First-principles data

compound  space group  case  theory  result
ScHfRhZn (110) surface  P4mm  6.9 Å thick film  r2SCAN  surface energy 1.60 J/m²
TiIrSi  Pnma  substitutional Cr on the Ti site, 1 in every 8 substituted  HSEsol  spin polarisation near the Fermi level -18.29 %; net spin moment of the cell 1.24 μB; largest spin moment on one atom 3.369 μB
Hf$_2$Ta$_2$WC$_5$  R$\bar{3}$m  -  HSE06  density of states within about 0.4 eV of the Fermi level 0.241 states/eV per atom
kagome potassium vanadium antimonide  -  -  LAK  density of states within about 0.4 eV of the Fermi level 0.544 states/eV per atom
ZrCo$_2$P$_2$ (11$\bar{2}$0) surface  P$\bar{3}$m1  5.4 Å thick film  r2SCAN  density of states within about 0.2 eV of the Fermi level 0.852 states/eV per atom
W$_4$CoCuAl$_{10}$  P4/mmm  -  PBEsol  lattice constant a 3.742 Å; lattice constant c 16.38 Å
yttrium tetraboride  P4/mbm  substitutional N on the B site (site 1 of 3), 1 in every 32 substituted  r2SCAN  substitution energy 2.70 eV
NbWS$_3$Se  -  free-standing 2D crystal  PBEsol  density of states within about 0.4 eV of the Fermi level 0.458 states/eV per atom